DFT results

DFT-PBEsol predicts that Cs2PdC2 in P-3m1 has an elastic constant C44 of 4.20 GPa, a highest zone-centre vibration of the computed cell of 1828 cm⁻¹ and a Poisson's ratio (Hill average) of 0.324.